monoclinic NbTe2
functional: r2SCAN+rVV10
maximum plasma frequency over all directions: 3.02 eV
plasma frequency spread Δω_p (max − min): 1.83 eV

C2 N1 Sc1 Ta2 (No. 129)
functional: r2SCAN+rVV10
maximum plasma frequency over all directions: 6.68 eV
plasma frequency spread Δω_p (max − min): 1.42 eV

Pd1 Te1 (No. 166)
functional: r2SCAN+rVV10
maximum plasma frequency over all directions: 5.66 eV
average in-plane plasma frequency: 5.66 eV

Ba2RhH4 (I4/mmm)
functional: r2SCAN+rVV10
maximum plasma frequency over all directions: 3.15 eV
plasma frequency spread Δω_p (max − min): 1.97 eV

Mo3 Si3 Ti2 (No. 63)
functional: r2SCAN+rVV10
maximum plasma frequency over all directions: 4.22 eV

θ-CuAl2 (No. 140)
functional: r2SCAN+rVV10
maximum plasma frequency over all directions: 8.96 eV
plasma frequency spread Δω_p (max − min): 0.60 eV

Be2 Ir1 Nd1 Pt2 (No. 65)
functional: r2SCAN+rVV10
maximum plasma frequency over all directions: 7.64 eV
plasma frequency spread Δω_p (max − min): 3.91 eV

Ca2 Ga2 Zn1 (No. 63)
functional: r2SCAN+rVV10
maximum plasma frequency over all directions: 6.71 eV
plasma frequency spread Δω_p (max − min): 5.47 eV

La2SbCl2 (P-3m1)
functional: r2SCAN+rVV10
maximum plasma frequency over all directions: 3.23 eV
plasma frequency spread Δω_p (max − min): 2.08 eV

NdSb2 (Cmce)
functional: r2SCAN+rVV10
maximum plasma frequency over all directions: 5.02 eV
plasma frequency spread Δω_p (max − min): 3.99 eV

La2Ga2P (R-3m)
functional: r2SCAN+rVV10
maximum plasma frequency over all directions: 3.08 eV
intermediate-to-minimum plasma frequency ratio: 1.6

Cu3 P1 (No. 194)
functional: r2SCAN+rVV10
maximum plasma frequency over all directions: 2.83 eV
plasma frequency spread Δω_p (max − min): 0.50 eV

NiPtTe2 (R3m)
functional: r2SCAN+rVV10
maximum plasma frequency over all directions: 6.17 eV
average in-plane plasma frequency: 6.17 eV

Cu1 Ho2 Sb4 (No. 38)
functional: r2SCAN+rVV10
maximum plasma frequency over all directions: 4.87 eV
plasma frequency spread Δω_p (max − min): 1.83 eV

N1 Pd1 Th1 (No. 129)
functional: r2SCAN+rVV10
maximum plasma frequency over all directions: 4.70 eV
plasma frequency spread Δω_p (max − min): 3.97 eV

merenskyite (PdTe2)
functional: r2SCAN+rVV10
maximum plasma frequency over all directions: 5.71 eV
average in-plane plasma frequency: 5.71 eV

Al5 Ge1 Na1 (No. 63)
functional: r2SCAN+rVV10
maximum plasma frequency over all directions: 8.69 eV
plasma frequency spread Δω_p (max − min): 7.93 eV

Pd1 Pt2 Tl3 (No. 65)
functional: r2SCAN+rVV10
maximum plasma frequency over all directions: 8.28 eV
plasma frequency spread Δω_p (max − min): 5.28 eV

Tl-1212 TlSr2CaCu2O7
functional: r2SCAN+rVV10
maximum plasma frequency over all directions: 3.07 eV
plasma frequency spread Δω_p (max − min): 2.54 eV

In1 Pd2 Pr1 (No. 194)
functional: r2SCAN+rVV10
maximum plasma frequency over all directions: 5.21 eV
plasma frequency spread Δω_p (max − min): 1.36 eV

Fe3PdPt2 (Cmmm)
functional: r2SCAN+rVV10
maximum plasma frequency over all directions: 6.50 eV
difference in squared plasma frequency (majority spin minus minority spin): 16.0 eV²

Li5 Si2 (No. 166)
functional: r2SCAN+rVV10
maximum plasma frequency over all directions: 4.66 eV
plasma frequency spread Δω_p (max − min): 0.54 eV

B2 ScRu (No. 221)
functional: r2SCAN+rVV10
maximum plasma frequency over all directions: 7.70 eV
plasma frequency spread Δω_p (max − min): 0.00 eV

Ca1 Zn2 (No. 74)
functional: r2SCAN+rVV10
maximum plasma frequency over all directions: 5.10 eV
plasma frequency spread Δω_p (max − min): 0.90 eV